Computed values

GGA-PBEsol gives Fe3Co2 (Fmmm) (-2% biaxial strain in the (100) plane) a V/N of 10.7 Å^3/atom.

GGA-PBEsol predicts that FeCo2NiSi8 (P4/mmm) (at 4 GPa) has a lattice parameter a of 5.293 angstrom, a c-axis length of 5.293 angstrom, a volumetric mass density of 5.118 g/cm^3, an avg. NN distance rNN of 2.284 angstrom and an average distance from the Fe site to its 8 nearest neighbors of 2.280 angstrom.